Simulation summary

Within r2SCAN+rVV10, the etch step (*O)SiF3 + HF(g) + HF(g) → *OH + HF(g) + SiF4(g) (HF breaking the last Si-O back bond, with a second HF as the proton's relay; once the site has reacted with 2 HF; the site also has a dative bond to *NH2) on amorphous Si2N2O with 1.7 NH2, 3.4 OH and 3.4 NH per nm² (at the Si that starts bonded to F at 1.64, F at 1.64, F at 1.67, N at 1.75 and O at 1.77 Å, whose 1.77 Å bond breaks, 1.18 nm² cell) (remark: not checked against measurements; its edge-sharing tetrahedra may be unusually reactive; one patch of a glass that a learned potential made; one site of one small amorphous model; the reference surface relaxed to a lower form; the surface is metastable, as it has a lower form) is found to have a net energy change from isolated reactants to isolated products of -0.30 eV.